Within MS2, RuO2 (space group P42/mnm) (remark: the same as without the splitting, since it is a metal in MS2) is found to have a top Γ-point phonon frequency ν_max with the long-range dipole-dipole (LO-TO) correction of 713 cm-1.